When Mo4S5SeTe2 (P3m1) (at 4 GPa) is calculated with DFT (LDA) (remark: doubtful), the density of electronic states g(E) within roughly 0.4 eV on either side of the Fermi level is 0.102 states/eV per atom.
We ran DFT-PBEsol on Ni2Ge (Pnma) and found that its average volume per atom is 11 Å^3/atom.
We ran DFT-r2SCAN on CuNiZr (P-62m) and found that its density of electronic states g(E) within roughly 0.2 eV on either side of the Fermi level is 0.701 states/eV per atom.
When O2Si (P6_222) ((11-20) biaxial strain, ε = +0.8%) is calculated with non-SCC DFTB (tight binding), the strain energy Es is 1.128 meV per atom and the mean in-plane stress σ∥ (positive = tensile) is 1.740 GPa.